Calculated properties

Compound, Case, Functional, Newly formed Co-N bond length in the product [Å]
wurtzite CoO(0001) with 5.7 bridging OH per nm² (a model of cobalt's native oxide), "reaction OH* + aniline → NHPh* + H2O, 1.40 nm² cell", r2SCAN+rVV10, 2.06